- MnTi$_3$Sn$_2$(PO$_4$)$_6$ [R3, No. 146]: HSE06 calculated direct gap E$_g$^dir 2.90 eV, calculated band gap including spin-orbit coupling 2.89 eV
- SrPH [P2$_1$/m, No. 11]: r²SCAN average Bader volume of Sr 19.8 Å³, average Bader volume of P 35.0 Å³, average Bader volume of H 8.2 Å³